Computed values

According to r2SCAN, a NH-decorated O vacancy near the interface of orthorhombic Hf0.5Zr0.5O2(100) on an amorphous Al2O3 layer (0.0 angstroms inside the Al2O3 (amorphous) from interface 1) (remark: one site in one model; a lower structure may be missing; not checked against measurements) has a binding energy (positive if bound) relative to a free NH radical (Fermi level at mid-gap of orthorhombic Hf0.5Zr0.5O2) of 4.01 eV.